compound & space group & system & functional & remark & result \\
\hline
Fe & No. 225 & (001) surface, 6.8 Å thick film & PBE & doubtful & DOS within ~0.2 eV of E$_{F}$ 2.082 states/eV per atom \\
LuAl$_{3}$ & No. 194 & - & PBEsol & - & DOS within ~0.2 eV of E$_{F}$ 0.417 states/eV per atom \\
BaHg & No. 221 & (110) surface, 11.6 Å thick film & PBEsol & - & DOS within ~0.2 eV of E$_{F}$ 0.849 states/eV per atom \\
TiNbGe$_{2}$Si$_{2}$ & No. 5 & - & PBE & - & DOS within ~0.2 eV of E$_{F}$ 0.276 states/eV per atom \\
LaB$_{12}$ & No. 225 & (001) surface, 11.4 Å thick film & PBE+rVV10L & - & DOS within ~0.2 eV of E$_{F}$ 0.219 states/eV per atom \\
LiAg2 & P-3m1 & - & PBE & - & DOS within ~0.2 eV of E$_{F}$ 0.290 states/eV per atom; Fermi velocity averaged over the Fermi surface 10.94 10⁵ m/s; shear modulus (VRH average) 20.38 GPa; E$_{VRH}$ 54.90 GPa; C$_{11}$ 103.1 GPa; C$_{12}$ 51.75 GPa \\
Co$_{3}$Cu$_{3}$Al$_{2}$ & No. 166 & - & r²SCAN & - & DOS within ~0.2 eV of E$_{F}$ 0.683 states/eV per atom; spin polarization ratio near the Fermi energy -51.13 %; maximum atom-resolved spin moment 1.660 μB \\
TiZrCN & No. 123 & (110) surface, 6.7 Å thick film & r²SCAN+rVV10 & - & DOS within ~0.2 eV of E$_{F}$ 0.288 states/eV per atom \\
NbWMo & No. 42 & (010) surface, 6.8 Å thick film & PBEsol & - & DOS within ~0.2 eV of E$_{F}$ 1.093 states/eV per atom \\
Mn2NiAg & P4/mmm & (110) surface, 8.1 Å film & PBE & doubtful & DOS within ~0.2 eV of E$_{F}$ 0.463 states/eV per atom; spin polarization ratio near the Fermi energy -35.34 % \\
ZrTiSi4 & Amm2 & (010) surface, 5.4 Å film & optB88-vdW & - & DOS within ~0.2 eV of E$_{F}$ 0.792 states/eV per atom \\
MnFePtNi & No. 99 & - & PBEsol & - & DOS within ~0.2 eV of E$_{F}$ 0.756 states/eV per atom; Fermi velocity averaged over the Fermi surface 3.540 10⁵ m/s; spin polarization ratio near the Fermi energy -35.71 %; maximum atom-resolved spin moment 3.334 μB \\